Simulation summary

Task: estimate the PBEsol result for Dy1 Ge1 Mn2 Si1 (I4mm) (using the LaMn2GeSi cell parameters).
Answer: mean distance to the nearest neighbour 2.533 Å and mean distance from the Dy site to its 16 nearest neighbours 3.220 Å

Task: estimate the SevenNet-l3i5 (machine-learned potential) result for LaY2Tl3Se6 (C2/m).
Answer: transverse speed of sound in a polycrystal 1.687 km/s and elastic Debye temperature 179.0 K

Q: What does r2SCAN give for H6 Ir1 K2 Na1 (Fm-3m) (biaxially strained by +1.6% in the (110) plane, cell otherwise fixed)?
A: The energy relative to the unstrained cell is 1.616 meV/atom and the mean in-plane stress, positive in tension is 1.206 GPa.

Q: What does PBEsol give for calcium monophosphide (P-6m2)?
A: The volume is 23.3 Å³ per atom.

Q: What does DD-r²SCANH give for K3 Se1 Ta1 Te3 (R3m) (uniaxial ε_[1-100] = +2.4%, ε⊥ = 0)?
A: The computed band gap is 2.82 eV.

Q: What does optB88-vdW give for Sc3Se2Te2 (C2/m) (remark: doubtful: it includes the strain energy of another functional's geometry)?
A: The formation energy is -1.53 eV per atom.

Q: What does PET-OMat-S (machine-learned potential) give for Al4AsSb3 (Pmm2)?
A: The lowest optical phonon at the zone centre (negative if imaginary) is 59.36 cm⁻¹, the mean lattice thermal conductivity at 300 K is 27.61 W/(m K) and the mean lattice thermal conductivity at 300 K with a single isotope of each element is 28.09 W/(m K).

Task: estimate the PET-OMAD-S (machine-learned potential) result for RhRuAl2 (Fm-3m).
Answer: volume 13.1 Å³ per atom

Task: estimate the r2SCAN result for Cd1 Se3 Zn2 (P31m).
Answer: lowest optical phonon at the zone centre (negative if imaginary) 45.50 cm⁻¹, mean lattice thermal conductivity at 300 K 5.867 W/(m K), lattice thermal conductivity across the c axis at 300 K 5.759 W/(m K), lattice thermal conductivity along the c axis at 300 K 6.084 W/(m K) and mean lattice thermal conductivity at 300 K with a single isotope of each element 6.006 W/(m K)

Q: What does rev-vdW-DF2 give for Al2 Ga1 P3 (R3)?
A: The computed smallest direct gap is 1.835 eV.

Task: estimate the HSE06+D3(BJ) result for Nb1 S4 Te1 (C2/m).
Answer: computed band gap 0.00 eV

Q: What does r2SCAN give for Ag2 Cd1 S4 V1 (I-4)?
A: The formation energy is -0.62 eV per atom.